| Compound | System | Method | Remark | Result |
|---|---|---|---|---|
| surface reaction AlCl3(a) → AlCl2(a) + Cl(a) on the Al termination of RuAl(100) in the presence of 14.9 preadsorbed Al atoms per nm² | surface cell area 1.07 nm² | r2SCAN+rVV10//rev-vdW-DF2 | the same calculation in rev-vdW-DF2 missed its lab check on clean surfaces' barriers; the layer is metastable | activation energy from the adsorbed reactant 0.45 eV; transition-state energy referenced to the vapour-phase reactant -1.28 eV |
| reaction Al(Me-amd)I* → Al(Me-amd)* + I* on Al-terminated NiAl(100) | Me-amd: N,N'-dimethylacetamidinate | r2SCAN+rVV10//rev-vdW-DF2 | the same calculation in rev-vdW-DF2 missed its lab check | activation energy from the adsorbed reactant 0.52 eV |
| adsorbed N$_2$H$_4$ → adsorbed NH$_2$NH + adsorbed H on Ru(0001) bearing 1.9 adsorbed chd per nm² | 1.59 nm² cell, chd: 1,3-cyclohexadiene | r2SCAN+rVV10//rev-vdW-DF2 | the same calculation in rev-vdW-DF2 missed its lab check on clean surfaces' barriers | activation energy from the adsorbed reactant 0.80 eV; activation energy of the reverse reaction from the separately adsorbed products 1.85 eV |
| decomposition of surface-bound MoOCl$_3$ to surface-bound MoCl$_3$ and O on Mo(110) with 3.6 coadsorbed C$_2$H$_5$ per nm² | A = 1.12 nm² | r2SCAN+rVV10//rev-vdW-DF2 | the same calculation in rev-vdW-DF2 missed its lab check on clean surfaces' barriers; it may split as it lands; the layer rearranges into a higher form than its reference, and a lower one may exist; only an estimate, as no saddle converged | activation energy from the adsorbed reactant 0.39 eV |
| the reaction SiH4* → SiH3* + H* on Ir(111) precovered with 1.9 acac per nm² | 1.61 nm² cell, acac: acetylacetonate | r2SCAN+rVV10//rev-vdW-DF2 | the same calculation in rev-vdW-DF2 missed its lab check on clean surfaces' barriers; an adsorbed state may be short-lived; it may split as it lands; the path may rise further; only an estimate, as no saddle converged | activation energy from the adsorbed reactant 0.20 eV |
| transfer of H from adsorbed Rh(Me-amd)(CO)$_2$ to the surface, giving Rh(CH$_3$NC(CH$_3$)NCH$_2$)(CO)$_2$* and H*, on Rh(111) carrying 11.4 Al per nm² | 1.57 nm² cell, Me-amd: N,N'-dimethylacetamidinate | rev-vdW-DF2 | this method missed its lab check on clean surfaces' barriers; the surface itself rearranges; the layer rearranges into a higher form than its reference, and a lower one may exist; an adsorbed state may be short-lived; it may split as it lands; the layer has a lower arrangement that the search missed; the search may have missed a lower arrangement of the layer | activation energy from the adsorbed reactant 0.90 eV |
| reaction Al(hfac)(CH3)* → Al(CH3)* + hfac* on Al/Cu-terminated θ-CuAl2(101) | hfac: hexafluoroacetylacetonate | r2SCAN+rVV10//rev-vdW-DF2 | the same calculation in rev-vdW-DF2 missed its lab check; the saddle has no imaginary mode on a rigid slab | activation energy from the adsorbed reactant 1.45 eV |
| reaction CHCCHC* → 2 CHC* on Ni/Si-terminated NiSi(010) (axes b < a < c) | - | rev-vdW-DF2 | this method missed its lab check; the surface itself rearranges | activation energy from the adsorbed reactant 1.34 eV |